First-principles data

crystal  space group  case  theory  remark  result  measured
ordered W0.5Mo0.5S2  -  2D sheet  r2SCAN  -  CBM depth below vacuum 4.2 eV  -
W3O8  Cmmm  -  PBE  -  formation energy per atom -2.1 eV/atom  W3O8 (monoclinic): formation enthalpy -2274 kJ/mol (298 K)
PbMgO3  R3c  -  PBE  -  theoretical density 7.395 g/cm^3; avg. NN distance rNN 2.098 Å; cell parameter a 5.465 Å; unit-cell parameter c 14.56 Å; mean Pb-site bond distance (CN = 6) 2.235 Å  -
paraelectric LiNbO3  R-3c  -  WC  -  formation energy per atom -2.7 eV/atom  LiNbO3 (R3c): formation enthalpy -1338 kJ/mol
TaSiC2  P3m1  ε_biax = +1.5% in the (0001) plane, all other strains zero  AM05  -  theoretical Eg 0.0 eV  -
SnNiCoO4  Imma  -  PBE+U  -  cell parameter a 6.072 Å; unit cell dimension b 6.296 Å; unit-cell parameter c 8.652 Å  -
SnCu2MgSe4  C2/m  -  PBE  -  density of electronic states g(E) within roughly 0.2 eV on either side of the Fermi level 0.412 states/eV per atom  -
AlCd  Fd-3m  -  PBEsol  -  average vF 12.69 10⁵ m/s; C11 55.30 GPa; C12 66.32 GPa; C44 16.53 GPa  -
Sc2Se2Te  R3m  -  HSE06  -  theoretical Eg 0.8 eV  -
GaGdO3  R3c  -  PBEsol  -  atomic volume 11 Å^3/atom  -
ordered In0.5Ga0.5P0.5As0.5  P3m1  -3% [0001] uniaxial strain  PBE  -  atomic volume 25 Å^3/atom  -
Sc2ZnSiO6  I4/m  at 2 GPa  LDA  -  theoretical minimum direct band gap 2.181 eV  -
ordered InSe0.75S0.25  -  2D sheet, ε_biax = +0.8% in plane  PW91  doubtful  valence band maximum below the vacuum level 6.0 eV  -
Bi3SbSe6  R-3m  -  MACE-MPA-0+D3(BJ) (machine-learned potential)  -  atomic volume 28 Å^3/atom  -
MgGe2O5  Cmcm  -  SevenNet-0 (machine-learned potential)  -  lowest q = 0 optical phonon frequency ν_opt (minus sign if imaginary) 113.5 cm^-1  -
InGa2Sb2As  P3m1  +0.5% biaxial strain in the (11-20) plane  MACE-MPA-0 (machine-learned potential)  -  elastic strain energy 0.428 meV atom⁻¹; average of the two in-plane principal stresses (tension taken as positive) 0.455 GPa  -
ScGaO3  R3c  -  PBE  -  formation energy per atom -2.6 eV/atom  -
ordered ZnS0.5Se0.25Te0.25  P1  P1 site ordering, fraction of unlike pairs = 58%  r2SCAN  -  effective mass of electrons 0.15 m₀  -
Si2P2O  Cmc2_1  -  r2SCAN  -  theoretical minimum direct band gap 1.809 eV  -
ordered KCl0.5Br0.5  R-3m  +1% equibiaxial strain in (0001)  MACE-MPA-0 (machine-learned potential)  -  atomic volume 35 Å^3/atom  -
Cd4HgS5  R3m  -  PBEsol  -  theoretical minimum direct band gap 0.496 eV  -
Sn3Ge3N8  Pm  +1% biaxial strain in the (001) plane  PET-MAD-S 1.6 (machine-learned potential)  -  elastic strain energy 1.811 meV atom⁻¹; average of the two in-plane principal stresses (tension taken as positive) 2.039 GPa  -
CdTe  -  -2.4% [110] uniaxial strain  PBE0  -  theoretical minimum direct band gap 1.885 eV  unstrained CdTe (zinc blende, F-43m): band gap 1.5 eV
Pb6S5Se  P-3m1  +1.5% biaxial strain in the (0001) plane  PBE  -  effective mass of electrons 0.16 m₀  -
Fe2PdNi9  Cmmm  -  MACE-MPA-0 (machine-learned potential)  -  bulk modulus K 202 GPa  -
zinc-blende MoN  -  -  PBE  -  theoretical density 7.274 g/cm^3; avg. NN distance rNN 2.013 Å; cell parameter a 4.648 Å; smallest separation between any molybdenum atom and another atom 2.013 Å  MoN (hexagonal): density 9.2 g/cm³ (298 K)
W2S3Se  -  sheet, +4% biaxial strain in its plane  LDA  doubtful  valence band maximum below the vacuum level 5.4 eV  -
AlScYN3  P3m1  -  PBE  -  bulk modulus K 190 GPa  -
body-centered tetragonal C  -  -  HSE06  -  theoretical Eg 3.5 eV  C (diamond, Fd-3m): band gap 5.45 eV (298 K)
ordered PtSi0.25Ge0.75  Pm  +1% equibiaxial strain in (010)  PBEsol  -  cell parameter a 5.766 Å; unit cell dimension b 3.625 Å; unit-cell parameter c 6.118 Å; theoretical density 13.33 g/cm^3; avg. NN distance rNN 2.472 Å; smallest first-neighbour distance of silicon 2.406 Å  -
Cu3Fe3Se4  Cm  -  PET-OMat-S (machine-learned potential)  -  Voigt–Reuss–Hill shear modulus 20.81 GPa; aggregate Young's modulus Y (VRH) 55.26 GPa  -
InGaZnO4  R3m  -  PBEsol  -  theoretical Eg 1.2 eV  InGaZnO4 (R-3m): band gap 3.5 eV (single crystal)